| Compound | Space group | Case | Method | Remark | Result |
|---|---|---|---|---|---|
| diamond-cubic Ge | Fd-3m | Ru on Ge's site | r2SCAN with HSE06 band edges | a further charge may be stable; this method missed its lab check | highest stable defect charge state 0.00 e; lowest stable net charge -1 e |
| planar-constrained hexagonal h-GaN with 4.17% of the cations replaced by B | - | lattice-matched in plane to wurtzite (0001), biaxially strained by -1%, one SQS supercell (Ga₄₆B₂N₄₈) | r²SCAN | not checked against measurements | cell length a 3.126 Å; lattice parameter c 5.362 Å |
| amorphous In-Ga-Zn-O (In:Ga:Zn = 1:2:1) | - | Ga atom (bonded to 4 O at 1.81 to 1.90 Å), defect-free quenched configuration #3 | r2SCAN with semicore states | such values missed their lab check; a learned potential made the glass | nuclear quadrupole coupling constant C_Q of ⁷¹Ga -28.2 MHz |
| amorphous indium-gallium oxide (3:1 In:Ga) | - | H atom (neighbours Ga at 1.76 Å (which has 4 O), In at 1.86 Å (4 O); nearest O at 2.58 and 2.61 Å) at an O vacancy holding one H (charge +1; as H on metal; the missing O was bonded to 1 In and 2 Ga; nearest metals Ga at 2.1 Å, In at 2.3 Å, Ga at 2.7 Å, Ga at 3.3 Å and In at 3.5 Å) | LAK on r2SCAN geometries | such values missed their lab check, which had only other elements; a learned potential made the glass | ²H quadrupolar coupling constant (C_Q) 0.047 MHz; asymmetry parameter of the nuclear quadrupole interaction 0.81 |